DFT results

crystal	system	functional	remark	log10 A (s⁻¹), reaction from the adsorbed state, 250 °C	log10 of the surface reaction rate constant relative to the adsorbed state, k in s⁻¹, T = 250 °C
OH-terminated amorphous HfO2 (6.7 OH nm⁻²)	reaction HfI4 → HfI4* (between the inhibitors) at a full inhibitor layer of (dimethylamino)trimethylsilane (bound by SiMe3(NMe2) + H* → SiC3H9* + C2H7N; 2.5 per nm²), less one molecule per cell,, 1.19 nm² supercell, gas pressure 10 Pa	transition-state theory on r2SCAN+rVV10	not checked against measurements; a higher saddle may lie on the way; a lower path may exist; from a constrained structure, not a true saddle; one patch of a glass that a learned potential made; the top may be a constrained point on the way into the layer; with estimated vibrations	12.8	3.2